Computed values

According to r²SCAN, MoMnB₂ (space group Amm2) has a total magnetic moment per atom of 0.0 μ_B/atom.

At the r²SCAN level, La2RhGa8 (space group P4/mmm) shows a density of states at the Fermi energy of 0.35 per eV per atom.

According to r²SCAN, Sr3Bi9Ta7SiO36 (space group P1) has a volume per atom of 14 Å³/atom.

According to r²SCAN, Rh₄Pd₂In₂C (space group P4/mmm) has a C11 of 302 GPa, a C12 of 129 GPa, a C13 of 162 GPa, a C33 of 241 GPa, a C44 of 89.3 GPa and a C66 of 58.2 GPa.

According to r2SCAN+U, Cu₈Fe₂O₅(PO₄)₄ (space group C2) has an electron density-of-states effective mass of 10 m_e, a 300 K effective density of conduction-band states N_C of 8e+20 cm^-3, an E(next same-spin CB) − E(lowest CB) of 0.00 eV, a hole effective mass of 33 m_e, a m_h* (DOS) of 14 m_e and a hole effective density of states (Nv) at 300 K of 1.3e+21 cm^-3.

According to r2SCAN+rVV10, Fr2SiTe3 (space group C2/m) has a nearest-neighbour Si–Te distance of 2.46 Å and a nearest-neighbour Fr–Te distance of 3.81 Å.

According to r²SCAN, V₄AlSn (space group P4/mmm) has a free-carrier plasma energy without interband screening of 2.05 eV, a minimum unscreened plasma energy over polarizations of 0.92 eV, a ħω of the lowest plasmon of 18.41 eV, a solar absorptivity of the opaque material of 47 %, a visible light transmittance of a 10 nm film of 16 % and a width of the photon-energy range with hyperbolic dispersion of 0.00 eV.

At the r²SCAN level, Rb₂PuF₆ (space group P-3m1) shows a J_s of 0.28 T.